Formula, Space group, Functional, Shear modulus [GPa], Young's modulus [GPa]
HgZn4TeSe4, #44, r²SCAN+rVV10, 25, 65
Li2GaRhTi2O8, #19, r2SCAN, 63, 165
CaLaHgAuO4, #10, r2SCAN, 23, 64
Ni10Co5O16, #166, r²SCAN+U, 98, 252
LiHfCu4, #216, r2SCAN, 56, 147
Sm6Ge2RuS14, #143, r2SCAN, 27, 70
pyrite-type zinc diselenide, -, r²SCAN+rVV10, 33, 86
HgZn2Si3As6, Pna21, r2SCAN, 43, 108
MgWN2, #187, r2SCAN, 168, 419
Mg4SbTe2Br, I-42m, r²SCAN+rVV10, 10, 27
Li3Ga2C3, #164, r²SCAN+rVV10, 47, 116
Pt2Nb4N3, R-3m, r2SCAN, 121, 318
AlZrNbO6, #150, r2SCAN, 100, 260
BaYAgSeS2, #11, r2SCAN, 27, 68
Li6AcSb3, #166, r²SCAN+rVV10, 30, 72
wurtzite-derived zinc titanium nitride, -, r2SCAN, 61, 163
NiW2O7, #13, r²SCAN+U+rVV10, 56, 140
Zn2AsBr, #33, r²SCAN+rVV10, 17, 44
Cs3ReO5, #63, r2SCAN, 15, 38
CsIr2As2, #139, r²SCAN+rVV10, 44, 108
SrLaMnSbO6, #7, r²SCAN+U, 64, 167
Li2AgI3, C2/m, r²SCAN+rVV10, 14, 36
RhCu2Be3, #123, r2SCAN, 93, 237
Dy(IO3)3 (dysprosium iodate), #14, r2SCAN, 26, 59
Zr3Co34Ga33, #83, r2SCAN, 82, 211
RaAcS2, #141, r2SCAN, 30, 76
Hf5Te4, #87, r2SCAN, 38, 98
Sr3BiN, Pm-3m, r2SCAN, 40, 94
Sc2HfN3, #194, r2SCAN, 170, 410
V5Re4S, Cmcm, PBEsol, 146, 374
BiO2 (bismuth dioxide), #15, r2SCAN, 46, 115
Li6Zn3N4, #156, r2SCAN, 65, 160